First-principles data

Calculations on HfTi3CrC5 in R3m, No. 160 ((0001) in-plane biaxial strain of -0.75%) with SCAN+rVV10 yield an average volume per atom of 10 A^3/atom.

With rev-vdW-DF2, we obtain for InGa7Se5S3 in P3m1, No. 156 ((0001) in-plane biaxial strain of -1.5%) an average volume per atom of 24 A^3/atom.

With r2SCAN, we obtain for VSnS3Se in Ima2, No. 46 ((001) in-plane biaxial strain of +2%) an average volume per atom of 23 A^3/atom.

With SCAN, we obtain for RuAl2 in I4/mmm, No. 139 ((100) in-plane biaxial strain of -1.5%) an average volume per atom of 13 A^3/atom.